Computed values

r2SCAN-D4/SMD//B3LYP-D4 with 12 explicit outer waters gives the solution-phase equilibrium C<sub>2</sub>H<sub>8</sub>N<sub>2</sub> + [Ni(H<sub>2</sub>O)<sub>6</sub>]²⁺ ⇌ [Ni(C<sub>2</sub>H<sub>8</sub>N<sub>2</sub>)(H<sub>2</sub>O)<sub>4</sub>]²⁺ + 2 H<sub>2</sub>O (solvent: water) (ligand, in any protonation state: ethylenediamine) (remark: the same calculation in ωB97M-V/SMD missed its lab check; the method's mean absolute error on like measurements is 1.9 log units; a structure keeps a stray imaginary mode) a lg K for complex formation at 25 °C of 11.8. transition-state theory on optB88-vdW//r2SCAN+rVV10 gives the reaction NH2* + aniline → NHPh* + NH3 on NH<sub>2</sub>-terminated α-cristobalite SiO<sub>2</sub>(101) (4.9 NH<sub>2</sub>/nm²) (1.63 nm² cell, gas at 10 Pa) (remark: r2SCAN+rVV10 missed its lab check on sticking probabilities; the slab has a lower form; the surface is metastable, as it has a lower form) an Arrhenius activation energy at 250 °C, relative to the adsorbed state of 1.42 eV, a base-10 logarithm of the unimolecular rate constant from the adsorbed state in s⁻¹ at 250 °C of -2.0, a log10 of the back-reaction rate constant in s⁻¹ at 250 °C of -1.6 and a log10 of the reactive uptake coefficient at 250 °C of -12.2. a collision-limit estimate on PBE0-D3(BJ) gives the gas-phase reaction Mo(PF3)6 → Mo(PF3)5 + PF3 (remark: not checked against measurements) a log10(k∞,max/s⁻¹) at 200 °C of -0.2, a log10(k∞,max/s⁻¹) at 300 °C of 3.5 and a log10(k∞,max/s⁻¹) at 400 °C of 6.0. HSE06 gives tetragonal (P42/nmc) Hf0.5Zr0.5O2 with Y on 12.5% of the cation sites and compensating vacancies on 3.12% of the O sites (stress-free, one quasi-random Hf14Zr14Y4O62 cell) (remark: the same calculation in r2SCAN+rVV10 missed its lab check; the tetragonal cell is distorted, and is tetragonal only on average) a direction-averaged clamped-strain static permittivity of 33.9, a lowest principal static dielectric constant at constant strain of 24.1, an intermediate principal static dielectric constant at constant strain of 33.9 and a largest principal static dielectric constant at fixed strain of 43.7. r²SCAN predicts that an O atom (bonded to 2 In and 1 Zn; 3.31 Å from the defect) at an O vacancy holding one H (charge +1; as H on metal; the missing O was bonded to 3 In; nearest metals In at 2.1 Å, In at 2.2 Å, In at 2.9 Å, In at 3.5 Å and Zn at 3.6 Å) in In-Zn-O in the amorphous phase (In:Zn at. ratio 1:5) (remark: not checked against measurements; a learned potential made the glass; without the cell's charged background, about 0.2 eV higher per unit of positive charge; with the core hole its sign may differ) has an O 1s binding energy shift in the initial-state approximation, relative to the O mean in the pristine film of -0.13 eV and an initial-state ΔBE(O 1s) vs. the same atom without the defect of 0.24 eV. r²SCAN gives an O atom (bonded to 3 In; 3.29 Å from the defect) at an O vacancy (charge 0; the missing O was bonded to 2 In and 1 Ga; nearest metals Ga at 1.7 Å, In at 1.9 Å, In at 2.0 Å, Ga at 3.7 Å and In at 3.7 Å) in In-Ga-O in the amorphous phase (In:Ga at. ratio 1:1) (remark: not checked against measurements; a learned potential made the glass; the structure isn't a minimum in HSE06; with the core hole its sign may differ) an O 1s binding energy shift in the initial-state approximation, relative to the O mean in the pristine film of 0.10 eV and an initial-state ΔBE(O 1s) vs. the same atom without the defect of 0.07 eV. r2SCAN with a full core hole predicts that the mean spectrum of 8 random O atoms in a-InGaZnO<sub>4</sub> (defect-free, quenched sample 7, 1 eV broadening, energy scale calibrated to ZnO's measured peak) (remark: not checked against measurements; a learned potential made the glass) has an oxygen K-shell absorption cross-section σ at the spectrum's only peak of 0.89 Mb. r2SCAN+rVV10 gives an F atom (in F2S; bonded to S; one of 2 alike) of reacted SF6 (split into F2S (on Ta) and 4 × F (on Ta)) on structurally distorted (100)-oriented cubic TaN with a bare surface (coverage 0.65 per nm²) (remark: the thin slab distorts; the surface is metastable, as it has a lower form; other products may be lower) a F-S bond distance of 1.59 Å and a vertical position with respect to the top non-H surface atom prior to adsorption of 2.5 Å. rev-vdW-DF2 predicts that the reaction Ru(cymene)* → Ru(cyclo[C(CH(CH2)(CH3))CHCHC(CH3)CHCH])* + H* on Ru(10-15) (cymene: p-cymene) (remark: this method puts whole depositions too far uphill) has a reaction energy for separately adsorbed reactants and products of -0.36 eV. transition-state theory on r2SCAN+rVV10 gives the reaction Hf(NMe2)4 → HfC8H24N4(H)* (in which the surface's O-H bond parts, with what it took from the surface in brackets; Hf(NMe2)4 = tetrakis(dimethylamido)hafnium) at a full inhibitor layer of (dimethylamino)trimethylsilane (bound by SiMe3(NMe2) + H* → SiC3H9* + C2H7N; 2.5 per nm²) on non-crystalline HfO<sub>2</sub> with 6.7 surface OH groups per square nanometer (1.19 nm² cell, gas at 10 Pa) (remark: not checked against measurements; a product has no bond to the surface, and might desorb; one patch of a glass that a learned potential made; the product can fall back, so it assumes a further step that takes 1 s; with estimated vibrations) a log10 of the net rate per site in s⁻¹ at 150 °C, ignoring competing reactions of -13.6, a log10 of the net rate per site in s⁻¹ at 250 °C, ignoring competing reactions of -15.0 and a log10 of the net rate per site in s⁻¹ at 350 °C, ignoring competing reactions of -15.9. transition-state theory on rev-vdW-DF2//r2SCAN+rVV10 (no better than guessing on published processes) predicts that the initial uptake of (1,3-cyclohexadiene)(p-cymene)ruthenium after the inhibitor acetic acid (100 Pa; a full layer wherever it stays) on bare Ru(0001) vs. methylated a-SiO<sub>2</sub> as a SiOCH model (2.8 nm⁻² Si-CH<sub>3</sub>, 1.4 nm⁻² OH) (precursor at 10 Pa) (remark: this method missed its lab check on sticking probabilities; first steps on ideal surfaces, not a film's selectivity; one patch of a glass that a learned potential made; the slab may have a lower form; this approach missed its lab check on selectivity; uptake on Ru(0001) is rough; uptake on SiOCH is rough) has a base-10 logarithm of the uptake rate on Ru(0001) relative to SiOCH at 150 °C of -16.1 and a base-10 logarithm of the uptake rate on Ru(0001) relative to SiOCH at 250 °C of -11.8. ωB97X-D3(BJ) predicts that gaseous WHF⁻ (quartet, anion of: fluorohydridotungsten) (remark: a ground state's spin is unsure) has a W–H interatomic distance of 1.773 Å, a W–F interatomic distance of 1.934 Å and a F–W–H angle of 140 deg. HSE06 gives Sb adatom on free-standing monolayer 2H-WSe<sub>2</sub> (remark: such sites, shapes and spins missed their lab check) a spin magnetic moment per supercell, charge state +1 of 2 Bohr magnetons, a minimum Sb–Se distance for defect charge +1 of 2.60 Å, a height of the Sb atom above the outermost atomic plane (q = +1) of 2.52 Å, a Bader charge on Sb (q = +1) of 0.53 e, a spin magnetic moment per supercell, charge state 0 of 3 Bohr magnetons and a minimum Sb–Se distance for defect charge 0 of 4.05 Å. RPBE + a wind-force scattering model gives the migration of a substitutional Al impurity atom into a neighboring V_Ag in Ag (Fm-3m) (2.9 Å jump with fractional vector 0, 0.5, 0.5) (remark: the same calculation in r2SCAN missed its lab check) an electromigration wind-force coefficient K, Z*<sub>wind</sub> × ρ, with j parallel to the jump vector (negative = force in the direction of electron flow) of -303 μΩ·cm. r2SCAN+rVV10 predicts that the layered hexagonal polymorph of Al<sub>0.67</sub>Sc<sub>0.33</sub>N (kept unbuckled) with beryllium on 6.25% of the metal sites and 2.08% of the nitrogen sites vacant for charge balance (stress-free, one quasi-random Al29Sc16Be3N47 cell) (remark: not checked against measurements) has a ΔE vs. wurtzite (B4) of 91.8 meV per formula unit. PBE0-D3(BJ) gives gaseous AlH3(NMe3) an Al-L bond length (L bound through H) of 1.604 Å, an Al-L bond length (L bound through N) of 2.051 Å, an intrinsic atomic orbital charge on the central Al of 0.51 e and a Bader charge of the central Al atom of 2.27 e.